DFT results

InHS (#2) / PBEsol+D3 / calculated largest gap near E$_F$ 1.371 eV / calculated energy separation between the highest filled and lowest empty states 1.371 eV
Bi$_4$V$_2$O$_{11}$ (#2), neutral oxygen-site vacancy (v$_{O}$) (site 5 of 6), 34-atom supercell / PBEsol+DMFT / highest long-lived on-site d-electron moment in the paramagnetic (PM) phase 1.941 μB / max. instantaneous d moment 2.201 μB
GeSi$_9$C$_2$ (#25), lead-for-silicon substitution (PbSi) (site 2 of 9), substituted fraction x = 1/36 / HSE06 / electronic DOS in a window of about ±0.4 eV centered on the Fermi energy 0.032 states/eV per atom
Y2NiF8 (C2/m) / HSEsol / calculated E$_g$ 6.0 eV
Ca$_2$CoPt$_3$Si$_4$ (#115), neutral silicon-site vacancy (VSi) (site 1 of 3), 30-site supercell, all Δμ = 0 relative to the elemental phases / r²SCAN+rVV10 (remark: doubtful: it includes the strain energy of another functional's geometry) / E$_f$ 1.5 eV
Sc3Pd2Ni (P-3m1), (10-10) surface, 11.8 Å film / SG4 / electronic DOS in a window of about ±0.2 eV centered on the Fermi energy 0.738 states/eV per atom
Ti$_8$C$_4$O$_3$ (#12), neutral carbon-site vacancy (VC) (site 3 of 3), 30-site supercell, all Δμ = 0 relative to the elemental phases / HSE06 (remark: doubtful: it includes the strain energy of another functional's geometry) / E$_f$ 1.8 eV
HfTaC$_2$(100) surface (#129), 9.6 Å thick film / r²SCAN+SOC / electronic DOS in a window of about ±0.2 eV centered on the Fermi energy 0.342 states/eV per atom
Zr$_5$Ga$_4$ (#193), mercury-for-gallium substitution (HgGa) (8-fold site), substituted fraction x = 1/16 / r2SCAN / a-axis length 8.400 angstrom / c-axis lattice parameter 5.754 angstrom / ⟨d$_{NN}$⟩ (dopant site, 8-fold coordination) 2.873 angstrom / relative variation of the volume per atom 0.563 %
WPt$_2$Ni$_2$(110) surface (#12), 9.5 Å thick film / r²SCAN+rVV10 / electronic DOS in a window of about ±0.2 eV centered on the Fermi energy 0.803 states/eV per atom
ZnSe (Pmmn), (010) surface, 12.3 Å film / HSE12s / EA 3.5 eV; vs measured: ZnSe (F-43m): electron affinity = 4.09 eV (approximate value)
Cs$_2$RbScF$_6$(110) surface (#225), 13.2 Å thick film / LDA / calculated E$_g$ 5.8 eV
NaMnSi$_2$O$_6$ clinopyroxene, neutral sodium-site vacancy (VNa), 40-atom supercell / r2SCAN / M$_{tot}$ per cell 15 μB / maximum site-projected spin moment 3.448 μB
MoO2Cl2, N substituting for O (site 2 of 2) in a sheet, 1 in 8 / HSEsol / EA 7.3 eV
InGa$_2$AlP$_4$ (#156) / r2SCAN / volume per atom 22 A^3/atom
WCr$_2$ (#227), neutral chromium-site vacancy (VCr), chromium-rich, 24 atoms/cell / r2SCAN / E$_f$ 1.6 eV
La$_2$Ti$_2$O$_7$ (#12), neutral titanium-site vacancy (VTi), 33-site supercell, all Δμ = 0 relative to the elemental phases / HSE06 / E$_f$ 13.7 eV
Mg$_2$SeTe (#160), neutral tellurium-site vacancy (VTe), 52-site supercell, all Δμ = 0 relative to the elemental phases / PBEsol / E$_f$ 2.9 eV
ZrPdSn (#194) / HSE06 / electronic DOS in a window of about ±0.4 eV centered on the Fermi energy 0.537 states/eV per atom
Ba$_6$IrO$_2$ (#12) / PBEsol / lowest Γ-point phonon frequency excluding acoustic modes (imaginary reported as negative) 21.14 cm-1
Au$_3$Ge$_2$(100) surface (#2), 9.8 Å thick film / HSE06 / workfunction 4.6 eV
BaAuZn$_2$Ga (#107), neutral gold-site vacancy (VAu), 25-site supercell, all Δμ = 0 relative to the elemental phases / PBEsol / E$_f$ 1.7 eV
ScPtIn$_2$ (#63), gallium-for-indium substitution (GaIn), substituted fraction x = 1/16 / r2SCAN / electronic DOS in a window of about ±0.4 eV centered on the Fermi energy 0.401 states/eV per atom
Zr$_2$Ge(10$\bar{1}$0) surface (#189), 19.2 Å thick film / PBEsol / electronic DOS in a window of about ±0.2 eV centered on the Fermi energy 0.840 states/eV per atom
Hf3NbAl2C2 (P3m1), (11-20) surface, 8.0 Å film / r²SCAN+SOC (remark: doubtful: it includes the strain energy of another functional's geometry) / surface energy σ 2.5 J/m2
CrSeBr (P3m1), neutral Se vacancy, 27-atom cell / PBEsol+DMFT / highest long-lived on-site d-electron moment in the paramagnetic (PM) phase 3.857 μB / max. instantaneous d moment 3.986 μB
Hf$_2$AgS$_4$ (#227) / r²SCAN+SOC / electronic DOS in a window of about ±0.4 eV centered on the Fermi energy 0.375 states/eV per atom
GeO2 (Cc), (010) surface, 13.4 Å film / PBEsol (remark: doubtful: the cells may differ in a second way, such as a distortion that only some of them made, so their differences needn't come from the stated change) / valence band maximum below the vacuum level 7.5 eV
BaOsF$_6$ (#166), calcium-for-barium substitution (CaBa), substituted fraction x = 1/4 / r2SCAN / ΔE$_{sub}$ 1.3 eV
Ca$_2$AgIn (#225) / PBEsol / c$_{44}$ 33.78 GPa / Poisson's ratio from the Hill-averaged bulk and shear moduli 0.298 / longitudinal wave velocity of the polycrystalline aggregate 3.693 km/s / isotropic aggregate V$_S$ 1.980 km/s / Debye temperature from elastic constants 222.8 K
La2Ir4GaSi3 (P-4m2), neutral Ir vacancy (site 2 of 3), 30-atom cell / HSE06 / electronic DOS in a window of about ±0.4 eV centered on the Fermi energy 0.449 states/eV per atom
MgSc$_{14}$Hf (#123), neutral scandium-site vacancy (VSc) (site 4 of 5), 32-atom supercell / PBEsol / electronic DOS in a window of about ±0.4 eV centered on the Fermi energy 1.707 states/eV per atom